r2SCAN+rVV10 run on slab model of the orthorhombic Pca21 HfO2 (101) surface (free-standing, 8 cation layers), c as polar axis, both surfaces Cl-substituted, each with 1 × (2 Cl for one O) per 36 Å², P+ and P− faces as cut (remark: not checked against measurements; the film left that phase as it relaxed, and what it became depends on the search) finished: effective coordination number (ECN) in cation layer 7, counting from the positively polarised face = 6.3, effective coordination number (ECN) in cation layer 8, counting from the positively polarised face = 5.8